Simulation summary

DFT (r2SCAN) gives Sr2ZrPd3As4 (P-4m2) a plasma frequency ωp of 3.63 eV, a root-mean-square Fermi velocity of 5.81 ×10⁵ m/s, a product of resistivity and mean free path of 27.7 ×10⁻¹⁶ Ω m², a minimum unscreened plasma frequency of 0.56 eV, a largest principal plasma frequency of 4.43 eV and a ρλ along the most favorable axis of 19.0 ×10⁻¹⁶ Ω m². DFT (r2SCAN) gives Zr2Ni3Ga (P63/mmc) a plasma frequency ωp of 3.03 eV, a root-mean-square Fermi velocity of 2.69 ×10⁵ m/s, a product of resistivity and mean free path of 15.5 ×10⁻¹⁶ Ω m², a minimum unscreened plasma frequency of 2.93 eV, a largest principal plasma frequency of 3.22 eV and a ρλ along the most favorable axis of 15.3 ×10⁻¹⁶ Ω m². DFT (r2SCAN) predicts that SrCuAu4Ga2 (R-3m) has a plasma frequency ωp of 5.78 eV, a root-mean-square Fermi velocity of 8.54 ×10⁵ m/s, a product of resistivity and mean free path of 13.1 ×10⁻¹⁶ Ω m², a minimum unscreened plasma frequency of 2.79 eV, a largest principal plasma frequency of 6.80 eV and a ρλ along the most favorable axis of 9.79 ×10⁻¹⁶ Ω m². DFT (r2SCAN) predicts that Rh8Zn5B4 (Cmmm) has a plasma frequency ωp of 3.88 eV, a root-mean-square Fermi velocity of 5.61 ×10⁵ m/s, a product of resistivity and mean free path of 19.3 ×10⁻¹⁶ Ω m², a minimum unscreened plasma frequency of 2.77 eV, a largest principal plasma frequency of 4.88 eV and a ρλ along the most favorable axis of 12.2 ×10⁻¹⁶ Ω m². DFT (r2SCAN) predicts that CaZn3Si2 (C2/m) has a plasma frequency ωp of 3.00 eV, a root-mean-square Fermi velocity of 5.90 ×10⁵ m/s, a product of resistivity and mean free path of 34.4 ×10⁻¹⁶ Ω m², a minimum unscreened plasma frequency of 2.52 eV, a largest principal plasma frequency of 3.35 eV and a ρλ along the most favorable axis of 28.9 ×10⁻¹⁶ Ω m². DFT (r2SCAN) predicts that BaCu4Si2 (I4/mcm) has a plasma frequency ωp of 4.64 eV, a root-mean-square Fermi velocity of 6.07 ×10⁵ m/s, a product of resistivity and mean free path of 15.1 ×10⁻¹⁶ Ω m², a minimum unscreened plasma frequency of 4.37 eV, a largest principal plasma frequency of 5.13 eV and a ρλ along the most favorable axis of 12.3 ×10⁻¹⁶ Ω m². DFT (r2SCAN) gives BaZnSn2 (Cmcm) a plasma frequency ωp of 3.88 eV, a root-mean-square Fermi velocity of 7.70 ×10⁵ m/s, a product of resistivity and mean free path of 28.0 ×10⁻¹⁶ Ω m², a minimum unscreened plasma frequency of 2.10 eV, a largest principal plasma frequency of 4.55 eV and a ρλ along the most favorable axis of 21.4 ×10⁻¹⁶ Ω m². DFT (r2SCAN) gives SrAu2Al2 (P4/nmm) a plasma frequency ωp of 4.97 eV, a root-mean-square Fermi velocity of 6.88 ×10⁵ m/s, a product of resistivity and mean free path of 14.1 ×10⁻¹⁶ Ω m², a minimum unscreened plasma frequency of 3.33 eV, a largest principal plasma frequency of 5.62 eV and a ρλ along the most favorable axis of 11.0 ×10⁻¹⁶ Ω m². DFT (r2SCAN) gives Mg4MoRh5 (P4/mmm) a plasma frequency ωp of 5.26 eV, a root-mean-square Fermi velocity of 5.45 ×10⁵ m/s, a product of resistivity and mean free path of 10.1 ×10⁻¹⁶ Ω m², a minimum unscreened plasma frequency of 3.72 eV, a largest principal plasma frequency of 5.88 eV and a ρλ along the most favorable axis of 8.11 ×10⁻¹⁶ Ω m². DFT (r2SCAN) gives V3PtN (Pmmm) a plasma frequency ωp of 2.79 eV, a root-mean-square Fermi velocity of 2.75 ×10⁵ m/s, a product of resistivity and mean free path of 18.6 ×10⁻¹⁶ Ω m², a minimum unscreened plasma frequency of 2.61 eV, a largest principal plasma frequency of 2.93 eV and a ρλ along the most favorable axis of 16.0 ×10⁻¹⁶ Ω m². DFT (r2SCAN) predicts that tau-Ni21B6Sb2 has a plasma frequency ωp of 2.33 eV, a root-mean-square Fermi velocity of 1.81 ×10⁵ m/s, a product of resistivity and mean free path of 18.6 ×10⁻¹⁶ Ω m² and a current spin polarization of -13 %. DFT (r2SCAN) gives Fe15Ni (Pm-3m) a plasma frequency ωp of 5.96 eV, a root-mean-square Fermi velocity of 5.13 ×10⁵ m/s, a product of resistivity and mean free path of 9.29 ×10⁻¹⁶ Ω m² and a current spin polarization of 53 %.